Calculated properties

HSEsol run on monoclinic Pd3Ag (#12) finished: DOS near EF (about ±0.4 eV) = 0.841 states/eV per atom
SCAN run on TiNb2 (P63/mmc) finished: DOS near EF (about ±0.4 eV) = 1.132 states/eV per atom